Computed values

bare Ru(0001) surface, band of the C-O stretch of CO bonded to W (mixed with the C-O stretch of CO bonded to Ru; the lower in wavenumber of 2 such; one mode per cell) at the reacting site after the step W(CO)5* → W(CO)4* + CO* (earlier: W(CO)6 dissociates at its bond to CO), 1.0 nm² surface cell
functional: rev-vdW-DF2
remark: not checked against measurements; the product may have lower forms
IIR per cell (E ⊥ surface): 53 km/mol

bare Au(111), ordered monolayer of the phosphonic acid C4H11O3P (R-PO(OH)2 → RPO3* + H2, R = butyl), 3.43 molecules per nm², 1 per cell
functional: optB88-vdW on rev-vdW-DF2 geometries
remark: not checked against measurements; without the herringbone reconstruction
reaction energy per molecule relative to the uncoated surface and gas-phase molecules (negative = favorable): 0.67 eV